compound; case; theory; remark; result
amorphous SiO2 with 4.1 OH per nm²; benzenethiol adsorbed, 1.45 nm² cell, gas at 10 Pa; transition-state theory on optB88-vdW//r2SCAN+rVV10; "not checked against measurements; one patch of a glass that a learned potential made; the slab has a lower form"; lg θeq for molecular adsorption at 250 °C, with no reactions considered -3.0
clean molybdenum (110) surface; "tricarbonyl(trimethylenemethane)ruthenium adsorbed on a full inhibitor layer of aniline (bound by aniline → C6H6N* + ½ H2; 2.6 per nm²), 1.54 nm² cell, gas at 10 Pa"; transition-state theory on optB88-vdW//r2SCAN+rVV10; "not checked against measurements; with estimated vibrations"; lg θeq for molecular adsorption at 250 °C, with no reactions considered -8.7
clean tungsten (110) surface; "trichloro(cyclopentadienyl)hafnium adsorbed on a full inhibitor layer of bis(dimethylamino)dimethylsilane (bound by SiMe2(NMe2)2 → SiC4H12N* + C2H6N*; 1.3 per nm²), less one molecule per cell,, 1.48 nm² cell, gas at 10 Pa"; transition-state theory on rev-vdW-DF2//r2SCAN+rVV10; "not checked against measurements; the inhibitors move aside, over an unknown barrier; with estimated vibrations"; lg θeq for molecular adsorption at 250 °C, with no reactions considered 0.0
AlN(0001) with every outermost Al atom capped, 75% by NH2 and 25% by NH3; dicarbonyl(methylcyclopentadienyl)(nitrosyl)molybdenum adsorbed, 1.00 nm² cell, gas at 10 Pa; transition-state theory on rev-vdW-DF2//r2SCAN+rVV10; "not checked against measurements; the polar slab has an unscreened field"; lg θeq for molecular adsorption at 250 °C, with no reactions considered -8.9
amorphous Al2O3 with 7.2 OH per nm²; pentakis(dimethylamido)tantalum adsorbed, 1.11 nm² cell, gas at 10 Pa; transition-state theory on rev-vdW-DF2//r2SCAN+rVV10; "not checked against measurements; crowded by its periodic images; includes a rearrangement of the surface; one patch of a glass that a learned potential made; the slab has a lower form"; lg θeq for molecular adsorption at 250 °C, with no reactions considered -6.8
amorphous InGaZnO4 with 6.9 OH per nm²; MoO2Cl2 adsorbed, 1.16 nm² cell, gas at 10 Pa; transition-state theory on rev-vdW-DF2//r2SCAN+rVV10; "not checked against measurements; one patch of a glass that a learned potential made; the adsorbed molecule has a nearly broken bond; the slab has a lower form"; lg θeq for molecular adsorption at 250 °C, with no reactions considered -0.7
OH-terminated amorphous HfO2 (6.7 OH nm⁻²); Mo(CO)6 adsorbed, 1.19 nm² cell, gas at 10 Pa; transition-state theory on rev-vdW-DF2//r2SCAN+rVV10; "not checked against measurements; one patch of a glass that a learned potential made"; lg θeq for molecular adsorption at 250 °C, with no reactions considered -8.4
clean ruthenium (0001) surface; "tetrakis(ethylmethylamido)hafnium adsorbed on a full inhibitor layer of bis(dimethylamino)dimethylsilane (bound by SiMe2(NMe2)2 → SiC6H17N2* + ½ H2; 1.9 per nm²), 1.57 nm² cell, gas at 10 Pa"; transition-state theory on rev-vdW-DF2//r2SCAN+rVV10; "not checked against measurements; with estimated vibrations"; lg θeq for molecular adsorption at 250 °C, with no reactions considered -10.9
clean copper (111) surface; "bis(ethylcyclopentadienyl)ruthenium adsorbed on a full inhibitor layer of benzotriazole (bound by benzotriazole → C6H4N3* + ½ H2; 4.7 per nm²), 1.48 nm² cell, gas at 10 Pa"; transition-state theory on rev-vdW-DF2//r2SCAN+rVV10; "not checked against measurements; with estimated vibrations"; lg θeq for molecular adsorption at 250 °C, with no reactions considered -10.1
clean cobalt (0001) surface; "MoO2Cl2 adsorbed on a full inhibitor layer of (dimethylamino)trimethylsilane (bound by SiMe3(NMe2) → SiC5H14N* + ½ H2; 2.0 per nm²), 1.47 nm² cell, gas at 10 Pa"; transition-state theory on optB88-vdW//r2SCAN+rVV10; "not checked against measurements; with estimated vibrations"; lg θeq for molecular adsorption at 400 °C, with no reactions considered 0.0
bare Pt(111); dimethylbis(methylcyclopentadienyl)hafnium adsorbed, 1.07 nm² cell, gas at 10 Pa; transition-state theory on optB88-vdW//r2SCAN+rVV10; "not checked against measurements; a lower, reacted state exists; its electronic state is in doubt"; lg θeq for molecular adsorption at 250 °C, with no reactions considered 0.0
amorphous Si3N4 surface with 4.3 NH2 nm⁻² and 4.3 NH nm⁻²; TiI4 adsorbed, 1.16 nm² cell, gas at 10 Pa; transition-state theory on HSE06-D3(BJ)//r2SCAN+rVV10; "not checked against measurements; one patch of a glass that a learned potential made; the slab has a lower form"; lg θeq for molecular adsorption at 250 °C, with no reactions considered 0.0
amorphous Ta2O5 with 4.7 OH per nm²; "bis(ethylcyclopentadienyl)ruthenium adsorbed on a full inhibitor layer of ethanol (bound by EtOH + OH* → C2H5O* + H2O; 4.7 per nm²), 1.27 nm² cell, gas at 10 Pa"; transition-state theory on rev-vdW-DF2//r2SCAN+rVV10; "not checked against measurements; one patch of a glass that a learned potential made; the slab has a lower form; with estimated vibrations"; lg θeq for molecular adsorption at 250 °C, with no reactions considered -9.8
hydroxylated m-ZrO2(-111) surface (4.5 bridging OH/nm²); "tetrakis(dimethylamido)hafnium adsorbed on a full inhibitor layer of butanethiol (bound by BuSH + OH* → C4H9S* + H2O; 3.0 per nm²), 1.33 nm² cell, gas at 10 Pa"; transition-state theory on r2SCAN+rVV10; "not checked against measurements; with estimated vibrations"; lg θeq for molecular adsorption at 250 °C, with no reactions considered -6.4
amorphous MoO3 with 4.1 × 10¹⁴ OH/cm² (model of Mo native oxide); bis(dimethylamino)dimethylsilane adsorbed, 1.46 nm² cell, gas at 10 Pa; transition-state theory on HSE06-D3(BJ)//r2SCAN+rVV10; "not checked against measurements; an electron probably moves on adsorption; one patch of a glass that a learned potential made; the adsorbed molecule is an ion"; lg θeq for molecular adsorption at 250 °C, with no reactions considered -6.1
pristine TiN(100); "bis(ethylcyclopentadienyl)ruthenium adsorbed on a full inhibitor layer of hexafluoroacetylacetone (enol) (bound by Hhfac → C5HO2F6* + ½ H2; 2.8 per nm²), less one molecule per cell,, 1.78 nm² cell, gas at 10 Pa"; transition-state theory on optB88-vdW//r2SCAN+rVV10; "not checked against measurements; its electronic state is in doubt; with estimated vibrations"; lg θeq for molecular adsorption at 250 °C, with no reactions considered -7.1
(0001) surface of wurtzite CoO bearing 5.7 bridging OH groups per square nanometre, representing cobalt native oxide; HfCl4 adsorbed, 1.40 nm² cell, gas at 10 Pa; transition-state theory on HSE06-D3(BJ)//r2SCAN+rVV10; "not checked against measurements; includes a rearrangement of the surface"; lg θeq for molecular adsorption at 250 °C, with no reactions considered 0.0